SrGa2As2 in P21/c, no. 14, under biaxial strain of -3% in the (001) plane by PBEsol => longest distance from Sr to its first shell of neighbours 3.922 Å, strain normal to the (001) plane 2.619 %
Sr2BiTaO6 in Pmm2, no. 25, at 4 gigapascals by PBEsol => longest distance from Sr to its first shell of neighbours 3.029 Å, change in volume -5.579 %
Sr2ZrTiO6 in Amm2, at 2 GPa by PBEsol => longest distance from Sr to its first shell of neighbours 3.143 Å, change in volume -1.359 %
CsRbSr2Cl6 in Amm2, -1% biaxial strain in the (001) plane by r2SCAN => longest distance from Sr to its first shell of neighbours 2.921 Å, strain normal to the (001) plane 1.569 %
SrAl2HfO6 in Imm2, -3% uniaxial strain along [100] by PBE => longest distance from Sr to its first shell of neighbours 2.497 Å, mean transverse strain 0.679 %
ordered SrHf0.5Ti0.5O3 in Amm2, no. 38, uniaxial strain ε = -1.5% along [010] by PBEsol => longest distance from Sr to its first shell of neighbours 3.104 Å, mean transverse strain 0.391 %